Simulation summary

compound  symmetry  theory  result
monoclinic RbLiPaS<sub>3</sub> (rubidium lithium protactinium sulfide)  P2<sub>1</sub>/m  r2SCAN+rVV10 shifted to the HSE06 gap  computed offset of the absorption onset above the band gap 0.05 eV; E<sub>onset</sub> (direct absorption, α = 10/μm) 2.36 eV; absorption coefficient at 589 nm from direct transitions 0.00 per μm; theoretical maximum power conversion efficiency of a 0.5 μm thick solar cell from direct absorption 16.5 %
Hf2RuCu  P4/mmm  r2SCAN meta-GGA  enthalpy of formation -0.46 eV/atom